Crystal  Space group  Case  Method  Remark  Result  expt.
Nb1 W1 (010) surface  No. 67  9.1 Å slab  DFT-PBE  -  workfunction 4.60 eV  -
ordered Cs1.5Rb1.5AuGe4  No. 25  -  PW91  -  electron effective mass m* 0.55 m₀  -
tistarite (Ti2O3)  -  (0001) surface plane, 9.3 Å slab  DFT (LDA)  -  density of electronic states g(E) within roughly 0.2 eV on either side of the Fermi level 1.019 states/eV per atom  -
CaF2-type CoSi2 (311) surface  -  6.4 Å slab  DFT-PBEsol  -  average nearest-neighbour interatomic distance 2.278 Å; geometric slab thickness excluding atomic radii 5.230 Å; smallest interatomic separation 2.229 Å  -
ordered Mg0.25Cd0.25Zn0.5Te (010) surface  No. 8  4.4 Å slab  MACE-MPA-0 (machine-learned potential)  -  specific surface energy 0.18 J m⁻²  -
layered hexagonal AlN  P63/mmc  (11-20) surface, 16.5 Å film  HSE06@PBE  -  CBM depth below vacuum 2.18 eV  AlN (phase not stated): electron affinity 1.9 eV (clean surface, approximate)
ordered MoTe1.75Se0.25  -  2D sheet  DFT-PBE  -  average nearest-neighbour interatomic distance 2.667 Å; z_max − z_min of the atomic positions 3.681 Å; a-axis lattice constant 7.029 Å; average distance from Se to its 3 nearest neighbors 2.553 Å; average distance from Te to its 3 nearest neighbors 2.729 Å  -
Ga1 In2 Sb3  No. 119  -  PET-OMat-S (machine-learned potential)  -  B_0 37 GPa  -
ordered Hf0.875Zr0.125C  No. 123  -  DFT (LDA)  -  density of electronic states g(E) within roughly 0.4 eV on either side of the Fermi level 0.140 states/eV per atom  -
Co1 Cu2 (001) surface  No. 139  5.6 Å slab  RPBE  doubtful: it includes the strain energy of another functional's geometry  specific surface energy 1.28 J m⁻²  -
Cd2 O4 Si1 (010) surface  No. 55  14.6 Å slab  PBEsol+D3  -  theoretical min. direct gap 0.429 eV  -
ordered As2Se0.5S2.5  No. 8  -  PBE+D3(BJ)  -  theoretical density 4.285 g/cm^3; average nearest-neighbour interatomic distance 2.403 Å; a-axis lattice constant 12.96 Å; cell length b 3.605 Å; cell parameter along the c axis 8.986 Å; angle between the a and c axes of the conventional cell 95.64 deg  -